Computed values

According to DFT (r2SCAN), Au$_4$MgLa$_2$Ge$_3$ (P-4m2, tetragonal) has an unscreened Drude plasma energy of 4.06 eV, a lowest of the three principal unscreened plasma energies of 3.83 eV, a position of the lowest plasmon resonance of 12.75 eV, an absorptance averaged over the solar spectrum in the opaque limit of 44 %, a light transmittance τ$_v$ of a 10 nm layer of 25 % and a spectral width of the indefinite-permittivity range of 0.00 eV.
At the DFT (r2SCAN) level, BiZrMg$_6$ (Amm2, orthorhombic) shows an unscreened Drude plasma energy of 2.33 eV, a lowest of the three principal unscreened plasma energies of 1.92 eV, a position of the lowest plasmon resonance of 12.30 eV, a plasmonic quality factor −ε$_1$/ε$_2$ at 633 nm of 0.24, an absorptance averaged over the solar spectrum in the opaque limit of 36 % and a light transmittance τ$_v$ of a 10 nm layer of 17 %.
According to DFT (r2SCAN), Ir$_7$Zr (Fm-3m, cubic) has an unscreened Drude plasma energy of 7.45 eV, a position of the lowest plasmon resonance of 13.65 eV, a plasmonic quality factor −ε$_1$/ε$_2$ at 633 nm of 0.42, an absorptance averaged over the solar spectrum in the opaque limit of 27 %, a light transmittance τ$_v$ of a 10 nm layer of 14 % and an average imaginary part of the interband relative permittivity (800–2500 nm) of 59.
According to DFT (r2SCAN), Mg2Pd3 (P4/mmm) has an unscreened Drude plasma energy of 5.69 eV, a lowest of the three principal unscreened plasma energies of 4.47 eV, a plasmonic quality factor −ε$_1$/ε$_2$ at 633 nm of 0.64, an absorptance averaged over the solar spectrum in the opaque limit of 31 %, a light transmittance τ$_v$ of a 10 nm layer of 32 % and a spectral width of the indefinite-permittivity range of 0.00 eV.
According to DFT (r2SCAN), MnTiB (P-62m, hexagonal) has an unscreened Drude plasma energy of 3.71 eV, a lowest of the three principal unscreened plasma energies of 1.72 eV, a position of the lowest plasmon resonance of 20.88 eV, an absorptance averaged over the solar spectrum in the opaque limit of 43 %, a light transmittance τ$_v$ of a 10 nm layer of 24 % and a spectral width of the indefinite-permittivity range of 0.00 eV.
At the DFT (r2SCAN) level, AlZnV$_4$ (P4/mmm, tetragonal) shows an unscreened Drude plasma energy of 2.61 eV, a lowest of the three principal unscreened plasma energies of 0.96 eV, a position of the lowest plasmon resonance of 17.96 eV, an absorptance averaged over the solar spectrum in the opaque limit of 43 %, a light transmittance τ$_v$ of a 10 nm layer of 16 % and a spectral width of the indefinite-permittivity range of 0.00 eV.
At the DFT (r2SCAN) level, SnInZr$_4$ (P4/mcc, tetragonal) shows an unscreened Drude plasma energy of 3.16 eV, a lowest of the three principal unscreened plasma energies of 2.76 eV, a position of the lowest plasmon resonance of 15.14 eV, an absorptance averaged over the solar spectrum in the opaque limit of 46 %, a light transmittance τ$_v$ of a 10 nm layer of 25 % and a spectral width of the indefinite-permittivity range of 0.00 eV.
According to r2SCAN+rVV10, Sr2AgAu3Sb4 (P-4m2) has an unscreened Drude plasma energy of 4.11 eV, a lowest of the three principal unscreened plasma energies of 2.43 eV, a position of the lowest plasmon resonance of 12.13 eV, an absorptance averaged over the solar spectrum in the opaque limit of 49 %, a light transmittance τ$_v$ of a 10 nm layer of 27 % and a spectral width of the indefinite-permittivity range of 0.14 eV.
According to DFT (r2SCAN), Nb$_3$HfC$_4$ (Cmmm, orthorhombic) has an unscreened Drude plasma energy of 5.92 eV, a position of the lowest plasmon resonance of 17.94 eV, a plasmonic quality factor −ε$_1$/ε$_2$ at 633 nm of 0.09, an absorptance averaged over the solar spectrum in the opaque limit of 43 %, a light transmittance τ$_v$ of a 10 nm layer of 45 % and a spectral width of the indefinite-permittivity range of 0.00 eV.
According to DFT (r2SCAN), AlAu$_4$Cu$_3$ (I4/mmm, tetragonal) has an unscreened Drude plasma energy of 8.39 eV, a lowest of the three principal unscreened plasma energies of 8.34 eV, a plasmonic quality factor −ε$_1$/ε$_2$ at 633 nm of 3.1, an absorptance averaged over the solar spectrum in the opaque limit of 20 %, a light transmittance τ$_v$ of a 10 nm layer of 51 % and a spectral width of the indefinite-permittivity range of 0.00 eV.
At the DFT (r2SCAN) level, In$_3$MgLa (I-4m2, tetragonal) shows an unscreened Drude plasma energy of 3.85 eV, a lowest of the three principal unscreened plasma energies of 3.48 eV, a position of the lowest plasmon resonance of 11.42 eV, an absorptance averaged over the solar spectrum in the opaque limit of 41 %, a light transmittance τ$_v$ of a 10 nm layer of 18 % and a spectral width of the indefinite-permittivity range of 0.00 eV.
According to DFT (r2SCAN), Ag4AsSe5 (I4) has an unscreened Drude plasma energy of 3.93 eV, a lowest of the three principal unscreened plasma energies of 3.52 eV, a position of the lowest plasmon resonance of 16.24 eV, an absorptance averaged over the solar spectrum in the opaque limit of 43 %, a light transmittance τ$_v$ of a 10 nm layer of 45 % and a spectral width of the indefinite-permittivity range of 0.00 eV.
At the DFT (r2SCAN) level, Ti4IrN2 (Cmcm) shows an unscreened Drude plasma energy of 3.29 eV, a lowest of the three principal unscreened plasma energies of 2.33 eV, a position of the lowest plasmon resonance of 11.78 eV, an absorptance averaged over the solar spectrum in the opaque limit of 44 %, a light transmittance τ$_v$ of a 10 nm layer of 21 % and a spectral width of the indefinite-permittivity range of 0.00 eV.
According to DFT (r2SCAN), In$_3$Zn$_2$La$_3$ (Immm, orthorhombic) has an unscreened Drude plasma energy of 3.16 eV, a lowest of the three principal unscreened plasma energies of 2.36 eV, a position of the lowest plasmon resonance of 11.90 eV, a plasmonic quality factor −ε$_1$/ε$_2$ at 633 nm of 0.19, an absorptance averaged over the solar spectrum in the opaque limit of 40 % and a light transmittance τ$_v$ of a 10 nm layer of 20 %.
At the DFT (r2SCAN) level, Pd$_6$Mg$_5$Sb (Cmmm, orthorhombic) shows an unscreened Drude plasma energy of 5.55 eV, a lowest of the three principal unscreened plasma energies of 5.32 eV, a position of the lowest plasmon resonance of 14.68 eV, a plasmonic quality factor −ε$_1$/ε$_2$ at 633 nm of 0.95, an absorptance averaged over the solar spectrum in the opaque limit of 31 % and a light transmittance τ$_v$ of a 10 nm layer of 45 %.
At the DFT (r2SCAN) level, BaCaPd4 (F-43m) shows an unscreened Drude plasma energy of 2.50 eV, a position of the lowest plasmon resonance of 8.37 eV, an absorptance averaged over the solar spectrum in the opaque limit of 47 %, a light transmittance τ$_v$ of a 10 nm layer of 24 % and an average imaginary part of the interband relative permittivity (800–2500 nm) of 24.